kesterite Cu2ZnSnSe4 (I-4), Mg substituting for Sn, 1 in 5
functional: HSE06
calculated maximum gap around the Fermi energy: 0.895 eV
calculated highest occupied to lowest unoccupied eigenvalue gap: 0.000 eV
lab value: undoped Cu2ZnSnSe4 (kesterite, I-4): band gap = 1.0 eV (approximate value)

monoclinic Bi₂SSe₂ (#12)
functional: LDA
V/N: 26.1 Å3/atom

2H-TaS₂, Zr incorporated on the Ta sublattice, 1 in 8
functional: r2SCAN+D3(BJ)
substitution energy E_sub: -0.83 eV

In3GaTeSe3 (R3m), Sn substituting for Ga, 1 in 4
functional: r2SCAN+D3(BJ)
remark: doubtful: the moment doesn't fit the electron count, so bands are partly filled on this k-mesh
total magnetic moment per cell: 0.703 μB
maximum local spin moment: 0.129 μB

monoclinic RuPSe (#14)
functional: PBEsol
calculated direct gap Eg,dir: 0.907 eV

orthorhombic La-Co-Pt compound LaCo₂Pt₃ (#65)
functional: HSE12s
calculated electronic band gap: 0.00 eV

Co2NiTe6 (P-31m)
functional: r2SCAN
remark: doubtful: the k-mesh, or the interpolation on it, may be too coarse
near-Fermi-level density of states (DOS, window half-width ≈ 0.2 eV): 0.431 states/eV per atom

Hf3TaSe8, neutral Ta-on-Hf antisite (site 2 of 2) in a sheet, 36-atom cell
functional: r2SCAN
near-Fermi-level density of states (DOS, window half-width ≈ 0.4 eV): 0.270 states/eV per atom

WMo8 (I4/mmm)
functional: HISS
near-Fermi-level density of states (DOS, window half-width ≈ 0.2 eV): 0.378 states/eV per atom

orthorhombic ordered Sn₀.₁Ge₀.₃Si₀.₆ (#44), As incorporated on the Si sublattice (site 1 of 6), 1 in 18
functional: GFN1-xTB (tight binding)
calculated highest occupied to lowest unoccupied eigenvalue gap: 0.000 eV

Co3AlSi5 (C2/c)
functional: PET-OMat-S (machine-learned potential)
shear modulus (VRH average): 68.62 GPa
VRH Young's modulus: 177.0 GPa
Poisson's ratio νH in the Hill approximation: 0.290
polycrystalline longitudinal sound velocity: 6.962 km/s
transverse elastic wave velocity in the polycrystal: 3.788 km/s
θD^el: 531.3 K

CoSn2 (I4/mcm), (100) surface, 12.6 Å film
functional: LDA
vacuum work function: 4.49 eV